DFT results

formula, symmetry, case, theory, remark, result
Sn2Ge3, Cm, -, optB88-vdW, -, DOS within ~0.4 eV of EF 0.078 states/eV per atom
HfTiO4, P21/m, "(010) surface, 5.5 Å film", HSEsol, doubtful: the cell's symmetry or starting geometry may have kept it from a lower structure, ionization potential (IP) 8.5 eV